* gallium monophosphide (GaP), silicon–silicon defect pair (SiGa–SiGa), charge +1, spin 1/2, about C2v symmetry, nucleus: P with 4 Ga at 2.34 to 2.36 Å, 5.9 Å from the atom with the most spin, mean of 2 alike: r2SCAN on HSE06 geometries (remark: the isotropic part lacks core polarization) isotropic ³¹P hyperfine coupling a 93.8 MHz, axial ³¹P hyperfine coupling b (A∥ = a + 2b) 4.15 MHz